According to DFT-r2SCAN, Ta5Mo4Fe (space group P4/mmm) has a magnetic moment per atom of 0.00 Bohr magnetons per atom.
At the DFT-r2SCAN level, CaLa3Ni14 (space group R3m) shows a magnetic moment per atom of 0.19 Bohr magnetons per atom.
According to r²SCAN+rVV10, Na2EuInSb2 (space group Pmc21) has a magnetic moment per atom of 0.00 Bohr magnetons per atom.
At the DFT-r2SCAN level, CrNiIr2 (space group I4/mmm) shows a magnetic moment per atom of 0.12 Bohr magnetons per atom.
According to DFT-r2SCAN, MnNi2Ga3 (space group P4/mmm) has a magnetic moment per atom of 0.53 Bohr magnetons per atom.
According to DFT-r2SCAN, ScMn4B4 (space group P42/n) has a magnetic moment per atom of 0.56 Bohr magnetons per atom.
At the DFT-r2SCAN level, RbFeIrAs2 (space group I-4m2) shows a magnetic moment per atom of 0.00 Bohr magnetons per atom.
According to r²SCAN+U, Y2NiB4O10 (space group P21/c) has a magnetic moment per atom of 0.12 Bohr magnetons per atom.
According to DFT-r2SCAN, plutonium beryllide (PuBe13) (space group Fm-3c) has a magnetic moment per atom of 0.00 Bohr magnetons per atom.
At the DFT-r2SCAN level, Y4In2O (space group P21/m) shows a magnetic moment per atom of 0.04 Bohr magnetons per atom.
According to DFT-r2SCAN, Y2CoRhGa4 (space group Amm2) has a magnetic moment per atom of 0.00 Bohr magnetons per atom.
According to DFT-r2SCAN, MgMnPd6 (space group I4mm) has a magnetic moment per atom of 0.66 Bohr magnetons per atom.
At the DFT-r2SCAN level, GdRhIn2 (space group Cmcm) shows a magnetic moment per atom of 1.85 Bohr magnetons per atom.
At the r²SCAN+U+rVV10 level, K3Mn2SnCl9 (space group P-3m1) shows a magnetic moment per atom of 0.00 Bohr magnetons per atom.
According to DFT-r2SCAN, tetragonal europium orthoniobate has a magnetic moment per atom of 1.00 Bohr magnetons per atom.
According to r²SCAN+U, BaFe2(SeO3)4 (space group P2/c) has a magnetic moment per atom of 0.00 Bohr magnetons per atom.
According to DFT-r2SCAN, TiCd (space group P4/nmm) has a magnetic moment per atom of 0.00 Bohr magnetons per atom.
According to DFT-r2SCAN, VRu3Si2 (space group P4/mmm) has a magnetic moment per atom of 0.19 Bohr magnetons per atom.
At the DFT-r2SCAN level, Sc7Pt2Se2 (space group Imm2) shows a magnetic moment per atom of 0.06 Bohr magnetons per atom.
According to DFT-r2SCAN, Y3AgZn3 (space group C2/m) has a magnetic moment per atom of 0.15 Bohr magnetons per atom.
At the r²SCAN+U level, AgMnO2 (space group Cmcm) shows a magnetic moment per atom of 0.00 Bohr magnetons per atom.
According to r²SCAN+U, CsFeF3 (space group Cmmm) has a magnetic moment per atom of 0.00 Bohr magnetons per atom. When CsFeF3 (6H hexagonal perovskite, P63/mmc) is measured, the saturation moment per atom is 0.262 μB (4.2 K).
At the DFT-r2SCAN level, TaFeB (space group P-62m) shows a magnetic moment per atom of 0.11 Bohr magnetons per atom.
According to DFT-r2SCAN, La8Co2In3 (space group Pmn21) has a magnetic moment per atom of 0.00 Bohr magnetons per atom.